With HSE06 on r2SCAN geometries, we obtain for an In atom (neighbours O at 2.15, 2.17, 2.19, 2.40 and 2.59 Å; H at 1.71 Å; nearest metal Zn at 3.00 Å; 1.71 Å from the defect) at an O vacancy holding one H (charge -1; as H on metal; the missing O was bonded to 1 In and 2 Ga; nearest metals Ga at 1.7 Å, Ga at 1.8 Å, In at 2.4 Å, Zn at 2.8 Å and Zn at 3.2 Å) in InGaZnO4 in the amorphous phase (remark: such values missed their lab check, which had only other elements; a learned potential made the glass; metals trap two of the electrons, and in HSE06 such forms are almost never as stable as charge +1) a ¹¹⁵In NMR quadrupolar coupling parameter C_Q of -472 MHz and an electric-field-gradient (EFG) asymmetry η of 0.66. Calculations on Pca2₁ ZrO2 with 12.5% La on cation sites, compensated by vacancies on 3.12% of O sites (epitaxial constraint: polar phase (001), biaxial strain +2%, orientation of lowest energy for this phase, 1 SQS, Zr28La4O62) with PBEsol (remark: not checked against measurements; the polar phase is strongly distorted; the best-oriented polar phase is strongly distorted) yield a ΔE vs. polar Pca21 film of -14.9 meV per formula unit.